Computed values

GeK2O4Zn [Pca2_1, no. 29] by r²SCAN => self-trapping energy of the hole polaron 0.62 eV, separation between the STH level and the top of the valence band 1.42 eV
ZnSiN2 [P3m1] by r²SCAN => self-trapping energy of the hole polaron 0.11 eV, separation between the STH level and the top of the valence band 0.67 eV
BaSrTiGeO6 [F-43m] by r²SCAN => self-trapping energy of the hole polaron 0.23 eV, separation between the STH level and the top of the valence band 1.04 eV
chrysoberyl (beryllium aluminum oxide) by r²SCAN => self-trapping energy of the hole polaron 0.80 eV, separation between the STH level and the top of the valence band 2.49 eV
B2 rubidium fluoride by r²SCAN => self-trapping energy of the hole polaron 1.31 eV, separation between the STH level and the top of the valence band 4.04 eV, energy barrier for small-polaron hopping of holes 0.33 eV
AsO3Rb2Tl [P2_13, no. 198] by r²SCAN (remark: no self-trapped carrier was found) => self-trapping energy of the hole polaron 0.00 eV
F12H12KN3Sn4 [P1, no. 1] by r²SCAN+rVV10 => self-trapping energy of the hole polaron 1.53 eV, separation between the STH level and the top of the valence band 3.42 eV
AlTaO4 [I41md] by r²SCAN => self-trapping energy of the hole polaron 0.43 eV, separation between the STH level and the top of the valence band 1.95 eV
H2S2Zn [Fdd2, no. 43] by r²SCAN (remark: no self-trapped carrier was found) => self-trapping energy of the hole polaron 0.00 eV
Ba2GaTaO6 [Fm-3m] by r²SCAN => self-trapping energy of the hole polaron 0.32 eV, separation between the STH level and the top of the valence band 1.18 eV
AlCl11K12Mg11STe12 [P1, no. 1] by r²SCAN+rVV10 => self-trapping energy of the hole polaron 0.43 eV, separation between the STH level and the top of the valence band 1.02 eV
GaInO5Zn2 [R3m, no. 160] by r²SCAN => self-trapping energy of the hole polaron 0.25 eV, separation between the STH level and the top of the valence band 0.80 eV
Al2BeO8Si2 [I4_1/acd, no. 142] by r²SCAN => self-trapping energy of the hole polaron 0.77 eV, separation between the STH level and the top of the valence band 2.21 eV
ZnSeO4 [I-4] by r²SCAN => self-trapping energy of the hole polaron 0.74 eV, separation between the STH level and the top of the valence band 2.19 eV
F8NaO4Rb4VW [Pmm2, no. 25] by r²SCAN+rVV10 => self-trapping energy of the hole polaron 1.13 eV, separation between the STH level and the top of the valence band 2.78 eV
Ba2HfZrO6 [Fm-3m] by r²SCAN => self-trapping energy of the hole polaron 0.35 eV, separation between the STH level and the top of the valence band 1.30 eV
Cs2F5OSb [Cm, no. 8] by r²SCAN+rVV10 => self-trapping energy of the hole polaron 1.17 eV, separation between the STH level and the top of the valence band 2.53 eV
K3O3Sb [P2_13, no. 198] by r²SCAN+rVV10 => self-trapping energy of the hole polaron 0.68 eV, separation between the STH level and the top of the valence band 1.51 eV
calcite-type aluminum orthoborate by r²SCAN => self-trapping energy of the hole polaron 0.62 eV, separation between the STH level and the top of the valence band 1.91 eV
B6N4O3 [P-62m, no. 189] by r²SCAN+rVV10 (remark: no self-trapped carrier was found) => self-trapping energy of the hole polaron 0.00 eV
B2MgSe4 [I-4, no. 82] by r²SCAN (remark: no self-trapped carrier was found) => self-trapping energy of the hole polaron 0.00 eV